Computed values

Compound, Symmetry, Method, Valence band maximum below the vacuum level [eV]
(0 1 0) Ga2Si2O7 surface, P-1, r2SCAN meta-GGA, 8.55